The Zr_Hf–V_O pair in polar orthorhombic HfO2 (Pca21) (charge +1, spin 1/2, on the O site with 3 Hf at a mean 2.10 Å, about C1 symmetry, nucleus: Hf with 6 O at 2.03 to 2.18 Å, 3.88 Å from the atom with the most spin) was studied in HSE06 (remark: the electron may be partly the host's own; the isotropic part lacks core polarization), where its ¹⁷⁷Hf principal hyperfine coupling constant (smallest in magnitude) equals 87.1 MHz, its hafnium-177 hyperfine interaction tensor eigenvalue with the middle absolute value equals 88.5 MHz and its ¹⁷⁷Hf principal hyperfine coupling constant (largest in magnitude) equals 111 MHz.